Q: What does r2SCAN meta-GGA give for a (213)-oriented tetragonal NiZn3 surface (I4/mmm, #139) (nonmagnetic calculation)?
A: The work function is 4.44 eV.

Task: estimate the r2SCAN meta-GGA result for monoclinic Ag5CuB10O18 (P21, #4).
Answer: magnetic moment 0.00 μB/atom

Q: What does r2SCAN meta-GGA give for the point defect H_i in tetragonal YB2C2 (P4/mbm, #127)?
A: The binding energy of one added H atom is -0.49 eV, the volume that one added H atom takes up is 2.6 Å³ and the change of the cell's net moment with one H atom added is 0.00 μB.

Q: What does r2SCAN+rVV10 give for a (-111)-oriented triclinic LiGdHg16Be2Se20 surface (P1, #1)?
A: The surface energy is 0.37 J/m2.